First-principles data

ordered GaAs₀.₈Sb₀.₂ in I-4m2 by HISS -> calculated lowest direct bandgap 1.245 eV
ZrCdF₆ in Fm-3m, neutral interstitial F, 32-atom cell, from the pure elements by DFT-HSE06 (remark: doubtful: it includes the strain energy of another functional's geometry) -> E_form 0.92 eV
AlCu₃ in P3m1, (11-20) surface, 4.0 Å film by DFT-r2SCAN -> average nearest-neighbour interatomic distance 2.443 angstrom, distance between the top and bottom atomic planes of the slab 3.013 angstrom, separation of the closest pair of atoms 2.340 angstrom
NbVMo3 in C2/c by DFT-PBEsol -> near-Fermi-level density of states (DOS, window half-width ≈ 0.4 eV) 0.609 states/eV per atom
Na2Lu2SO3 in C2 by DFT-r2SCAN (remark: doubtful: the cell's symmetry or starting geometry may have kept it from a lower structure) -> mixing energy relative to NaLuO₂ and NaLuS₂ in the I41/amd structure 172.5 meV/atom
Cd₂ZnLi₃Rb₃S₆ in F222 by SOGGA11 (remark: doubtful: it includes the strain energy of another functional's geometry) -> formation energy from the elements -0.96 eV atom⁻¹
AgBa₂O₃ in Immm, O-site N (next to 2 Ag), 1 in 15 by r²SCAN+D3(BJ) -> near-Fermi-level density of states (DOS, window half-width ≈ 0.4 eV) 0.150 states/eV per atom
Ti3Si5C8 in P3m1 by DFT-PBEsol -> bulk modulus B 197 GPa
Au3Ag3Al2 in P-62m, Cu substituting for Au, 1 in 9 by r²SCAN-L -> near-Fermi-level density of states (DOS, window half-width ≈ 0.4 eV) 0.215 states/eV per atom
WTi₂CaO₈ in C2/m, (100) surface, 10.5 Å film by HISS -> ionisation energy 8.46 eV
TaVO₄ in P2₁/c, (010) surface, 7.0 Å film by DFT-HSE06 -> average nearest-neighbour interatomic distance 1.915 angstrom, distance between the top and bottom atomic planes of the slab 6.789 angstrom, separation of the closest pair of atoms 1.843 angstrom
alpha-RbN₃ by DFT-PBEsol -> VRH shear modulus G 10.56 GPa, Young's modulus E in the Hill approximation 26.97 GPa, C11 37.70 GPa, C12 14.76 GPa, C13 11.82 GPa, C33 30.57 GPa
ordered InTe₀.₅Se₀.₅ in R-3m, neutral Te vacancy, 28-atom cell by SCAN+rVV10 -> near-Fermi-level density of states (DOS, window half-width ≈ 0.4 eV) 0.328 states/eV per atom
Rb4ThSe4 in P-1 by TASK -> calculated E_gap 3.58 eV
IrRuMo₄Ta₂ in Pmmm by DFT-HSE06 -> polycrystalline shear wave velocity 2.943 km s⁻¹, Debye temperature from elastic wave velocities 392.3 K
ordered PbS₀.₇₅Se₀.₂₅ in Pmmn, (001) surface, 16.8 Å film by MS0 -> ionisation energy 4.68 eV